{"compound": "davemaoite (CaSiO₃)", "space_group": "Pm-3m", "system": "tin-on-silicon substitution, 1-in-8 replacement", "method": "HSE", "remark": "doubtful: it includes the strain energy of another functional's geometry", "substitution energy [eV]": 4.78}
{"compound": "tetragonal Ni₂PdCo₃", "space_group": "P4/mmm", "method": "PET-OMat-S (machine-learned potential)", "formation energy [eV per atom]": 0.06}
{"compound": "cubic InRhZrMg(110) slab", "space_group": "F-43m", "system": "thickness t = 9.3 Å", "method": "PET-MAD-S 1.6 (machine-learned potential)", "surface energy [J/m²]": 1.17}
{"compound": "tetragonal ordered Rb₀.₅K₀.₅MnF₃", "space_group": "I-42m", "method": "GGA-PBEsol", "remark": "not the ground state", "electron effective mass [electron masses]": 0.47}
{"compound": "monoclinic La₄CSe₃(110) slab", "space_group": "P2/c", "system": "thickness t = 10.7 Å", "method": "GGA-PBEsol", "density of states within about 0.2 eV of the Fermi level [states/eV per atom]": 0.402}
{"compound": "cubic NbHfBaNaO₆", "space_group": "F-43m", "system": "tantalum-on-niobium substitution, 1-in-4 replacement", "method": "HSE", "calculated widest gap near the Fermi level [eV]": 3.876, "calculated gap between filled and empty levels [eV]": 3.876}
{"compound": "rhombohedral Co₉Zr₂Y", "space_group": "R3m", "method": "GGA-PBEsol", "density of states within about 0.4 eV of the Fermi level [states/eV per atom]": 1.360, "spin polarisation near the Fermi level [%]": -41.96, "largest spin moment on one atom [μB]": 1.188}
{"compound": "MoCu3Se4", "space_group": "P-43m", "system": "S substituting for Se, 1 in 16", "method": "LDA", "density of states within about 0.4 eV of the Fermi level [states/eV per atom]": 0.771}
{"compound": "orthorhombic CoMn₅", "space_group": "Cmmm", "method": "r²SCAN", "remark": "doubtful: it includes the strain energy of another functional's geometry", "formation energy [eV per atom]": 0.25}
{"compound": "tetragonal WCo₂Si₂(100) slab", "space_group": "I4/mmm", "system": "thickness t = 7.0 Å", "method": "HSE12s", "calculated band gap [eV]": 0.00}
{"compound": "Mg3AuZn2", "space_group": "P4/mmm", "system": "Cd substituting for Zn, 1 in 8", "method": "LDA", "density of states within about 0.4 eV of the Fermi level [states/eV per atom]": 0.287}
{"compound": "monoclinic Al₂MgSe₂S₂", "space_group": "C2", "method": "SCAN", "remark": "doubtful: it includes the strain energy of another functional's geometry", "energy of mixing from MgAl2Se4 and MgAl2S4 in the I-42m structure [meV/atom]": 2.558}
{"compound": "tetragonal ordered Mg₀.₂Hg₀.₄Zn₀.₄Se", "space_group": "I-4m2", "system": "cadmium-on-magnesium substitution, 1-in-5 replacement", "method": "GGA-PBEsol", "substitution energy [eV]": 1.28}
{"compound": "monoclinic MoTiZr₂C₄", "space_group": "C2/m", "method": "HISS", "density of states within about 0.4 eV of the Fermi level [states/eV per atom]": 0.255}
{"compound": "monoclinic Sb₂TeSeBr₂", "space_group": "Pm", "method": "r2SCAN+D3(BJ)", "volume [Å³ per atom]": 31.7}
{"compound": "tetragonal Zn₄RuLa₂", "space_group": "P4/nmm", "method": "r²SCAN", "volume [Å³ per atom]": 19.9}
{"compound": "rock-salt RbBr", "space_group": "Fm-3m", "system": "I substituting for Br, 1 in 16", "method": "GGA-PBEsol", "calculated widest gap near the Fermi level [eV]": 4.076, "calculated gap between filled and empty levels [eV]": 4.076, "observed": "undoped RbBr (rocksalt, Fm-3m): band gap 7.4 eV"}
{"compound": "tetragonal Ni₃Cr", "space_group": "P4/mmm", "system": "neutral nickel-site vacancy (next to 12 Ni), 36-atom simulation cell", "method": "GGA-PBEsol", "density of states within about 0.4 eV of the Fermi level [states/eV per atom]": 1.490}
{"compound": "tetragonal ordered Mg₀.₂₅Hg₀.₅Zn₀.₂₅Se", "space_group": "I-42m", "method": "GGA-PBEsol", "elastic Debye temperature [K]": 182.8}
{"compound": "orthorhombic Y₂MgS₄", "space_group": "Cmc2₁", "system": "neutral magnesium-site vacancy, 28-atom supercell, elemental reference states", "method": "HSE", "remark": "doubtful: it includes the strain energy of another functional's geometry", "formation energy [eV]": 6.58}
{"compound": "tetragonal Sn₅Mo", "space_group": "I4/mcm", "method": "PET-OMat-S (machine-learned potential)", "formation energy [eV per atom]": 0.04}
{"compound": "tetragonal TiMg₂O₄", "space_group": "P4₁22", "system": "vanadium-on-magnesium substitution (6-fold site), 1-in-8 replacement", "method": "HSE", "substitution energy [eV]": 0.49}
{"compound": "orthorhombic ordered In₀.₇₅Ga₀.₂₅As₀.₅Sb₀.₃₇₅P₀.₁₂₅", "space_group": "Fmm2", "method": "CAM-B3LYP", "calculated band gap [eV]": 2.55}
{"compound": "Co5PdNi6", "space_group": "Cmmm", "system": "neutral Co vacancy (site 2 of 3), 36-atom cell", "method": "r²SCAN", "density of states within about 0.4 eV of the Fermi level [states/eV per atom]": 0.878, "spin polarisation near the Fermi level [%]": -69.90, "net spin moment of the cell [μB]": 40.86, "largest spin moment on one atom [μB]": 2.104}
{"compound": "monoclinic VNb₅(100) slab", "space_group": "C2/m", "system": "thickness t = 19.4 Å", "method": "HSE", "remark": "doubtful: it includes the strain energy of another functional's geometry", "surface energy [J/m²]": 2.19}
{"compound": "monoclinic TiCaP₂O₈", "space_group": "C2/m", "system": "germanium-on-phosphorus substitution, 1-in-6 replacement", "method": "HSE", "calculated widest gap near the Fermi level [eV]": 2.257, "calculated gap between filled and empty levels [eV]": 2.257, "net spin moment of the cell [μB]": 1, "largest spin moment on one atom [μB]": 0.768}
{"compound": "rhombohedral Al₂Ta₂Ti₃C₃", "space_group": "R3m", "system": "neutral titanium-site vacancy (site 2 of 3), 40-atom supercell, elemental reference states", "method": "PET-MAD-S 1.6 (machine-learned potential)", "formation energy [eV]": 4.68}
{"compound": "A15 Nb₃Ge", "system": "vanadium-on-niobium substitution, 1-in-24 replacement", "method": "r2SCAN+rVV10", "density of states within about 0.4 eV of the Fermi level [states/eV per atom]": 1.040}
{"compound": "CrAl8", "space_group": "I4/mmm", "method": "r2SCAN+rVV10", "density of states within about 0.4 eV of the Fermi level [states/eV per atom]": 0.438, "spin polarisation near the Fermi level [%]": 7.29, "largest spin moment on one atom [μB]": 3.191}
{"compound": "tetragonal CuPdHf₄", "space_group": "P4/mmm", "system": "neutral antisite palladium on the copper sublattice, 54-atom simulation cell", "method": "HSE", "density of states within about 0.4 eV of the Fermi level [states/eV per atom]": 0.535}
{"compound": "triclinic FeZnPO₅", "space_group": "P-1", "system": "neutral oxygen-site vacancy (site 2 of 5), 32-atom simulation cell", "method": "GGA-PBEsol", "remark": "doubtful: the moment doesn't fit the electron count, so bands are partly filled on this k-mesh", "net spin moment of the cell [μB]": 1.093, "largest spin moment on one atom [μB]": 3.503}
{"compound": "monoclinic Nb₂O₂F₃(001) slab", "space_group": "C2/c", "system": "thickness t = 13.4 Å", "method": "r²SCAN", "surface energy [J/m²]": 1.05}